{"formula": "hexagonal La2O3", "sg": "P-3m1", "case": "Al on La's site next to F on O's site, charge 0, spin 1/2, on the O site with 6 La at a mean 2.73 Å, about C1 symmetry, nucleus: F with 5 La at 2.56 to 2.91 Å and 1 O at 2.94 Å, part of the defect, 2.72 Å from the atom with the most spin", "xc": "HSE06", "remark": "the cell is far too small for this state; in a test radical the isotropic part was over 25% off the all-electron value", "¹⁹F hyperfine A-tensor eigenvalue with the smallest absolute value [MHz]": 4.81, "¹⁹F hyperfine A-tensor eigenvalue with the second-largest absolute value [MHz]": 5.58, "¹⁹F hyperfine A-tensor eigenvalue with the largest absolute value [MHz]": 6.37, "AFC^core(¹⁹F) [MHz]": 0.20}
{"formula": "Mg cluster with 2 atoms on Cu(100)", "case": "lowest total energy among the structures sampled, no cluster-surface reaction", "xc": "GGA-PBEsol", "remark": "the same calculation in r2SCAN+rVV10 missed its lab check", "average adatom–adatom binding energy per atom of the cluster, isolated-adatom reference (positive = attractive) [eV]": 0.05, "E_(N−1) + E1 − EN (adsorbed clusters and isolated adatom) [eV]": 0.11, "energy per metal atom referenced to the bulk phase of the metal [eV]": -0.31, "binding energy per atom relative to free atoms (positive = bound) [eV]": 2.03}